| crystal | space group | case | theory | result |
|---|---|---|---|---|
| HfSn$_{2}$Se$_{6}$ (hafnium tin selenide) | - | ultrathin sheet | PBE+SOC | EA 5.7 eV |
| hexagonal TiCoGe (titanium cobalt germanide) | P$\bar{6}$2m | - | r2SCAN | net magnetic moment μ 0.1 μB/atom |
| rhombohedral BaHgF$_{4}$ (barium mercury fluoride) | R$\bar{3}$m | - | GW (G0W0 from PBE) | computed minimum direct band gap 4.623 eV |
| Y$_{2}$Te$_{2}$S | - | ultrathin sheet, constrained to the Bi$_{2}$Te$_{2}$S lattice | PBE | ionization potential 5.9 eV |